Simulation summary

- non-crystalline Ga-Zn oxide of metal composition Ga:Zn = 1:2, Zn atom (neighbours O at 1.89, 2.01, 2.07 and 2.14 Å; nearest metal Zn at 2.79 Å; 2.21 Å from the defect) at an O vacancy (charge +1; the missing O was bonded to 2 Ga and 1 Zn; nearest metals Ga at 1.7 Å, Ga at 1.7 Å, Zn at 2.2 Å, Zn at 2.7 Å and Zn at 3.6 Å): LAK on r2SCAN geometries (remark: not checked against measurements; a learned potential made the glass; the isotropic part lacks core polarization; this form is never the stable one in HSE06) ⁶⁷Zn isotropic hf coupling -9.5 MHz, smallest-magnitude principal value of the ⁶⁷Zn hyperfine tensor -6.8 MHz, intermediate-magnitude principal value of the ⁶⁷Zn hyperfine tensor -9.9 MHz, principal ⁶⁷Zn hyperfine coupling constant of largest magnitude -11.7 MHz
- NiAl [Pm-3m], Ga on Al's site: DFT (r2SCAN) (remark: not checked against measurements) solution energy of Ga relative to bulk Ga and bulk Al 0.61 eV
- SiH3Br* on Si-terminated TiSi(210) (cell axes b < c < a): rev-vdW-DF2 (remark: this method missed its lab check) adsorption energy E_ads (negative = bound) -1.61 eV, ΔEf (vs. SiH4(g), HBr(g), H2(g)) -2.34 eV
- the reaction NHN* → NH* + N* on Ru(10-11): harmonic transition-state theory on rev-vdW-DF2 (remark: this method missed its lab check on barriers) log10(kf/s⁻¹) at 200 °C 8.4, log10(kf/s⁻¹) at 300 °C 9.3, log10(kf/s⁻¹) at 400 °C 9.9, log10(k_rev/s⁻¹) at 300 °C, per site at unit coverages -6.4
- short-circuited IrO2(100)/Hf0.5Zr0.5O2(001)/IrO2(100) capacitor with a polar Pca2_1 film and O-terminated electrodes, 8 cation planes thick, ordered alloy, rutile IrO2 strained to fit the film, abrupt single-domain model, polarization counted from cubic fluorite: r2SCAN+rVV10 (remark: not checked against measurements; the film became distorted at an interface) out-of-plane electric field in the film (negative when opposite to the polarization) -9.9 MV/cm
- wurtzite GaN with 4.17% Ca and 4.17% Hf on the cation sublattice, zero external stress, random alloy modelled by one Ga44Ca2Hf2N48 SQS, no domain walls: r2SCAN+rVV10 (remark: not checked against measurements) C11 329 GPa, C12 136 GPa, C13 107 GPa, C33 343 GPa, C44 87 GPa
- gaseous BH2(AsH3), name: (arsine)dihydridoboron: PBE0-D3(BJ)//ωB97X-D3(BJ) (remark: not checked against measurements) VDE (rearranged anion) 3.17 eV
- wurtzite AlN, (V_Al + B_Al) complex, charge 0, spin 3/2, about C1 symmetry, nucleus: Al with 4 N at 1.86 to 1.91 Å, 5.28 Å from the atom with the most spin: hybrid DFT (HSE06) (remark: the isotropic part lacks core polarization) ²⁷Al isotropic hyperfine coupling constant -8.66 MHz, b(²⁷Al) = (A∥ − A_iso)/2 0.30 MHz
- first intermediate in the aqueous cleavage of the Si-H bond of SiH(GeH3)2-H (a cluster model of SiGe) by OH⁻, 3 further explicit waters, etchant at 1 mol/L, associative path; at this point: adduct: ωB97M-V/SMD//B3LYP-D4 Wiberg bond order between the central Si and the leaving H 0.90, charge of the central Si in Knizia's intrinsic atomic orbital scheme 0.65 e, IAO charge q(H) of the leaving atom -0.17 e, WBI of the newly formed Si–O bond 0.45
- gaseous RuBr3, name: ruthenium tribromide: ωB97M-V without VV10//ωB97X-D3(BJ) (remark: not checked against measurements) isotropic static electronic polarizability 16.8 Å³
- the gas-phase ion-pair formation e⁻ + P(SiH3)2 → P(SiH3)⁻ + SiH3⁺ + e⁻: PBE0-D3(BJ)//ωB97X-D3(BJ) (remark: not checked against measurements) minimum energy thermochemically required for the reaction at 0 K 9.51 eV
- Al_Ti in the TiN(001)/m-HfO2(010)/TiN(001) stack with 7.5 excess O per nm², in the interfacial atomic layer of the electrode at interface 1, 5 N and 1 O nearest neighbours, areal density 9.4×10¹³ cm⁻²: LAK (remark: one site in one model; only its sign was checked against measurements) electron barrier shift (positive for an increase in effective work function) 0.01 eV